First-principles data

1. clean β-Ga2O3(010) surface, Hf atom (in Cl3Hf; bonded to 3 Cl, and to 3 O of the surface) of reacted HfCl4 (split into Cl3Hf (on Ga and O) and Cl (on Ga)), θ = 0.73 nm⁻²: r²SCAN+rVV10 (remark: the surface is metastable, as it has a lower form; other products may be lower) minimum bond distance r_min(Hf–Cl) 2.36 Å, maximum Hf–Cl bond length 2.65 Å, shortest Hf(adsorbate)–O(surface) bond length 1.94 Å, Hf-O bond length to surface (max) 2.19 Å, perpendicular height above the outermost heavy atom of the adsorbate-free substrate 1.5 Å